Simulation summary

crystal	symmetry	functional	result	experiment
trigonal tellurium	-	DFT-r2SCAN	average high-frequency dielectric constant ε_∞ 32.80; mean static relative permittivity ε_s 43.3; mean energy ⟨ħω⟩ of the polar phonon modes 13 meV; mean energy of the phonon modes ⟨E_ph⟩ 11 meV	electronic permittivity 39 (trigonal, along c), static permittivity 39.5 (trigonal)
AsO10V3	P-4m2	r²SCAN+rVV10 and r²SCAN	average high-frequency dielectric constant ε_∞ 4.92	-
Ag2GeTe4Zn	I-4	r²SCAN+rVV10 and r²SCAN	average high-frequency dielectric constant ε_∞ 11.76	-
Nb9O21(PO4)	I-4	DFT-r2SCAN	average high-frequency dielectric constant ε_∞ 4.98	-
Au2SSe	Cm	r²SCAN+rVV10 and r²SCAN	average high-frequency dielectric constant ε_∞ 12.61	-
Mo2Se3S	P3m1	DFT-r2SCAN	average high-frequency dielectric constant ε_∞ 12.70; mean static relative permittivity ε_s 13.0; mean energy ⟨ħω⟩ of the polar phonon modes 36 meV; mean energy of the phonon modes ⟨E_ph⟩ 28 meV	-
B20 ruthenium monosilicide	-	DFT-r2SCAN	average high-frequency dielectric constant ε_∞ 34.54	-
Ba2GaTe5Y	Cmc2_1	r²SCAN+rVV10 and r²SCAN	average high-frequency dielectric constant ε_∞ 7.57	-